First-principles data

- CaZn2 (space group Imma), (121) surface: DFT-r2SCAN E_surf 0.89 J/m²
- rutile MgF2 (space group P42/mnm), (210) surface: DFT-r2SCAN E_surf 0.93 J/m²
- Ba3Si2As4 (space group C2/c), (24-1) surface: DFT-r2SCAN E_surf 0.45 J/m²
- La₃MgN (space group Pm-3m, no. 221), (100)-oriented surface: DFT-PBEsol E_surf 0.78 J/m²
- InSbS₃ (space group P2₁/m, no. 11), (10-1)-oriented surface: r2SCAN+rVV10 E_surf 0.38 J/m²
- BaB₆ (space group Pm-3m, no. 221), (110)-oriented surface: DFT-r2SCAN E_surf 2.27 J/m²
- MnCo2Al4 (space group P4/mmm), (001) surface: DFT-r2SCAN E_surf 2.19 J/m²
- B2 InTe, (111)-oriented surface: r2SCAN+rVV10 E_surf 0.12 J/m²